* bilayer of boron phosphide on WSSe (Se-W-S from the bottom) sliding from AbA Ba to AbA Cb stacking, sites lettered from the bottom, anions in capitals, strained to a common lattice: r2SCAN+rVV10 (remark: not checked against measurements) interlayer binding energy (in AbA Cb stacking) 19.88 meV/Å², sliding barrier (out of AbA Cb stacking) 24.90 meV per unit cell, sliding barrier per area (out of AbA Cb stacking) 2.778 meV/Å², sliding barrier (out of AbA Ba stacking) 0.40 meV per unit cell, peak interlayer shear stress (out of AbA Cb stacking) 513 MPa
* vdW stack of 4 MoS2 monolayers in AbA/BcB/AbA/BaB registry, sites lettered from the bottom, anions in capitals: optB86b-vdW (remark: not checked against measurements; this method probably binds layers somewhat too strongly) layer-layer binding energy per vdW interface 25.26 meV/Å²
* van der Waals heterobilayer of MgBr2 on GaSe, antiparallel, sliding AbbA BaC → AbbA CbA, sites lettered from the bottom, anions in capitals, strained to a common lattice: rev-vdW-DF2 (remark: not checked against measurements; sensitive to the choice of valence shells) interlayer binding energy (in AbbA CbA stacking) 13.79 meV/Å², ΔE_slide from AbbA CbA stacking 12.71 meV per unit cell, sliding barrier per area (out of AbbA CbA stacking) 1.016 meV/Å², interlayer slip barrier from AbbA BaC stacking 10.72 meV per unit cell, peak interlayer shear stress (out of AbbA CbA stacking) 230 MPa
* SnS2 monolayer on a polar CuGaP2Se6 monolayer, √3×√3 on 1×1 cells, rotated by 30°, the polar layer strained to fit, the polar layer's dipole away from SnS2, which lies on its side without the Cu: rev-vdW-DF2 (remark: not checked against measurements; sensitive to the choice of valence shells) interlayer adhesion energy 17.64 meV/Å², interlayer distance between facing atomic planes 3.050 angstrom
* bilayer of HfSSe (S-Hf-Se from the bottom) sliding from AbC AbC to AbC BcA stacking, sites lettered from the bottom, anions in capitals: rev-vdW-DF2 (remark: not checked against measurements; sensitive to the choice of valence shells) AbC AbC-stacked interlayer binding energy 19.38 meV/Å², sliding energy barrier from AbC AbC stacking 30.77 meV per unit cell, E_b per area for sliding from AbC AbC stacking order 2.631 meV/Å², sliding activation energy out of AbC BcA stacking 3.20 meV per unit cell, interlayer shear strength τ_s out of AbC AbC stacking 486 MPa
* a 6-layer stack of WSe2 in AbA BcB CaC BcB AbA BcB stacking, sites lettered from the bottom, anions in capitals: rev-vdW-DF2 (remark: not checked against measurements; sensitive to the choice of valence shells) layer-layer binding energy per vdW interface 22.49 meV/Å²